Calculated properties

When a Mn substitutional on Fe in FeLaCa2O6 [R-3] (1-in-4 replacement) is calculated with r2SCAN (remark: not the ground state; doubtful), the net spin magnetization integrated over the cell is 11.09 μ_B.

We ran PBEsol on a neutral vacancy on the Yb sublattice in MgCu2-type Ni2Yb (supercell of 24 atoms) (remark: doubtful) and found that its net spin magnetization integrated over the cell is 1.803 μ_B.

When a neutral Zn vacancy in ZnAl2SeTe3 [P1] (35-atom cell) is calculated with PBEsol (remark: doubtful), the net spin magnetization integrated over the cell is 0.298 μ_B and the largest atomic spin magnetic moment is 0.088 μ_B.

We ran PBEsol on a neutral Br interstitial in KNaTeBr6 [P312] (27-atom cell) and found that its net spin magnetization integrated over the cell is 1 μ_B and its largest atomic spin magnetic moment is 0.465 μ_B.

We ran TASK on a Re substitutional on Si (site 1 of 2) in 4H-silicon carbide (1-in-16 replacement) and found that its net spin magnetization integrated over the cell is 1 μ_B and its largest atomic spin magnetic moment is 0.765 μ_B.

When a neutral vacancy on the F sublattice (site 2 of 3) in MoLi2OF5 [Cm] (supercell of 27 atoms) is calculated with LDA, the net spin magnetization integrated over the cell is 4 μ_B and the largest atomic spin magnetic moment is 1.611 μ_B.

When an Er substitutional on Pb in lead(II) oxide [P4/nmm] (1-in-16 replacement) is calculated with HISS (remark: doubtful: the run may have ended in a false, metastable or unconverged electronic or spin state), the net spin magnetization integrated over the cell is 2.5 μ_B and the largest atomic spin magnetic moment is 2.382 μ_B.

We ran r2SCAN+rVV10 on a neutral vacancy on the O sublattice (4-fold site) in FeRbS2O8 [P-3] (supercell of 36 atoms) (remark: not the ground state) and found that its net spin magnetization integrated over the cell is 15 μ_B and its largest atomic spin magnetic moment is 4.093 μ_B.

When a Ge substitutional on P in PNF2 [Cmc21] (1-in-8 replacement) is calculated with optB88-vdW, the net spin magnetization integrated over the cell is 0.998 μ_B and the largest atomic spin magnetic moment is 0.647 μ_B.

When Bi substituting for S (next to 1 Sb) in a sheet of SbS2 (1 in 20) is calculated with r2SCAN+D4, the net spin magnetization integrated over the cell is 1 μ_B and the largest atomic spin magnetic moment is 0.246 μ_B.

We ran r2SCAN on Li substituting for Mg (site 1 of 2) in Mg3VO4 [Cmmm] (1 in 12) (remark: doubtful) and found that its net spin magnetization integrated over the cell is 0.469 μ_B and its largest atomic spin magnetic moment is 2.266 μ_B.

We ran AK13 on a H substitutional on O (site 3 of 6) in Pt2CuCa7O12 [C2] (1-in-24 replacement) and found that its net spin magnetization integrated over the cell is 1 μ_B and its largest atomic spin magnetic moment is 0.560 μ_B.

When a Li substitutional on Ni in wolframite-type nickel molybdate (1-in-4 replacement) is calculated with r2SCAN (remark: not the ground state), the net spin magnetization integrated over the cell is 5 μ_B and the largest atomic spin magnetic moment is 1.448 μ_B.

We ran PBEsol on a neutral vacancy on the F sublattice in barium hexafluoroplumbate [R-3m] (supercell of 24 atoms) and found that its net spin magnetization integrated over the cell is 1 μ_B and its largest atomic spin magnetic moment is 0.166 μ_B.

When Rh substituting for Sn in rutile SnO2 [P42/mnm] (1 in 16) is calculated with rSCAN, the net spin magnetization integrated over the cell is 1 μ_B and the largest atomic spin magnetic moment is 0.669 μ_B.

We ran r2SCAN+rVV10 on a Ni substitutional on Fe (site 2 of 2) in Fe2KRbSe4 [C2] (1-in-8 replacement) and found that its net spin magnetization integrated over the cell is 2 μ_B and its largest atomic spin magnetic moment is 3.388 μ_B.

We ran vdW-DF2 on a neutral H vacancy in LiH3N3C3O3Cl [R3m] (28-atom cell) and found that its net spin magnetization integrated over the cell is 1 μ_B and its largest atomic spin magnetic moment is 0.508 μ_B.

We ran PBEsol on a Sr substitutional on Y in orthorhombic lanthanum yttrium oxide (1-in-8 replacement) and found that its net spin magnetization integrated over the cell is 0.969 μ_B and its largest atomic spin magnetic moment is 0.080 μ_B.

We ran PBEsol on a neutral H interstitial in KNiIrCl6 [P312] (27-atom cell) and found that its net spin magnetization integrated over the cell is 5 μ_B and its largest atomic spin magnetic moment is 1.402 μ_B.

When an Y substitutional on vanadium in shcherbinaite (vanadium pentoxide) (1-in-8 replacement) is calculated with r2SCAN+D3(BJ)-ATM, the net spin magnetization integrated over the cell is 2 μ_B and the largest atomic spin magnetic moment is 1.293 μ_B.

We ran r2SCAN+D3(BJ) on a neutral F self-interstitial in SnKFBr2 [P21/m] (supercell of 30 atoms) and found that its net spin magnetization integrated over the cell is 1 μ_B and its largest atomic spin magnetic moment is 0.129 μ_B.

When a S substitutional on Cl in Cu2Te2O5Cl2 [P-4] (12.5% S-doped) is calculated with PBEsol (remark: not the ground state), the net spin magnetization integrated over the cell is 7 μ_B and the largest atomic spin magnetic moment is 0.580 μ_B.

We ran LDA on a Cu substitutional on Zn (site 1 of 2) in Zn3HgS4 [Pmn21] (1-in-12 replacement) (remark: doubtful: the moment doesn't fit the electron count, so bands are partly filled on this k-mesh) and found that its net spin magnetization integrated over the cell is 0.844 μ_B and its largest atomic spin magnetic moment is 0.254 μ_B.

When a neutral vacancy on the P sublattice in AgKRbP [P21/m] (supercell of 32 atoms) is calculated with HSE06 (remark: doubtful), the net spin magnetization integrated over the cell is 0.250 μ_B and the largest atomic spin magnetic moment is 0.010 μ_B.

When a neutral vacancy on the B sublattice (4-fold site) in KBOC [R3m] (supercell of 60 atoms) is calculated with r2SCAN, the net spin magnetization integrated over the cell is 3 μ_B and the largest atomic spin magnetic moment is 0.548 μ_B.

When Sb substituting for S (site 1 of 2) in SrGa2S4 [Cccm] (1 in 32) is calculated with r2SCAN+D3(BJ)-ATM, the net spin magnetization integrated over the cell is 1 μ_B and the largest atomic spin magnetic moment is 0.333 μ_B.

When a Br substitutional on Se in Ag3RbSe2 [P-3m1] (1-in-12 replacement) is calculated with r2SCAN, the net spin magnetization integrated over the cell is 1 μ_B and the largest atomic spin magnetic moment is 0.168 μ_B.

When a Sb substitutional on Ga in ZB gallium arsenide (12.5% Sb-doped) is calculated with PBEsol (remark: doubtful), the net spin magnetization integrated over the cell is 0.216 μ_B and the largest atomic spin magnetic moment is 0.040 μ_B.

When neutral Hg on the S site (site 5 of 6) in ZnHgCd4S6 [P3m1] (supercell of 36 atoms) is calculated with LDA (remark: doubtful: the moment doesn't fit the electron count, so bands are partly filled on this k-mesh), the net spin magnetization integrated over the cell is 0.988 μ_B and the largest atomic spin magnetic moment is 0.070 μ_B.

When a neutral Al vacancy in Ti4CrAlN2 [P-6m2] (32-atom cell) is calculated with HSE06, the net spin magnetization integrated over the cell is 15.45 μ_B and the largest atomic spin magnetic moment is 3.328 μ_B.

When a Ga substitutional on Si (site 2 of 2) in GeSi2N4 [P21/m] (25% Ga-doped) is calculated with PBEsol+D3(BJ) (remark: doubtful), the net spin magnetization integrated over the cell is 0.470 μ_B and the largest atomic spin magnetic moment is 0.227 μ_B.

We ran LDA on a neutral Ga vacancy (site 6 of 7) in Ga7P6Sb [R3m] (42-atom cell) (remark: doubtful: the moment doesn't fit the electron count, so bands are partly filled on this k-mesh) and found that its net spin magnetization integrated over the cell is 0.781 μ_B and its largest atomic spin magnetic moment is 0.136 μ_B.